{"formula": "intermetallic Sc4PtNi2Au(11-20) surface", "sg": "#166", "case": "11.4 Å film", "xc": "r²SCAN+rVV10", "remark": "doubtful: it includes the strain energy of another functional's geometry", "surface energy [J/m2]": 1.5}
{"formula": "Ti2CAs(11-20) surface", "sg": "#166", "case": "9.5 Å film", "xc": "BEEF-vdW", "remark": "doubtful: it includes the strain energy of another functional's geometry", "surface energy [J/m2]": 1.8}
{"formula": "NaLi2CrO4 (sodium lithium chromium oxide)", "sg": "#121", "case": "(100) slab, 12.5 Å film", "xc": "DFT (PBEsol)", "surface energy [J/m2]": 0.6}
{"formula": "Sc4Ir2Si (scandium iridium silicide)", "sg": "#166", "case": "(11-20) slab, 11.3 Å film", "xc": "DFT (PBEsol)", "surface energy [J/m2]": 1.5}
{"formula": "intermetallic NiAuSn4(001) surface", "sg": "#14", "case": "13.2 Å film", "xc": "DFT (PBEsol)", "surface energy [J/m2]": 0.4}
{"formula": "intermetallic SrNi4Sn2(101) surface", "sg": "#140", "case": "10.9 Å film", "xc": "DFT (PBEsol)", "surface energy [J/m2]": 1.3}
{"formula": "Zn2BaAsSb(100) surface", "sg": "#129", "case": "7.3 Å film", "xc": "r²SCAN+SOC", "remark": "doubtful: it includes the strain energy of another functional's geometry", "surface energy [J/m2]": 0.5}
{"formula": "MgHgO2 (magnesium mercury oxide)", "sg": "#15", "case": "(001) slab, 8.0 Å film", "xc": "DFT (PBEsol)", "surface energy [J/m2]": 0.4}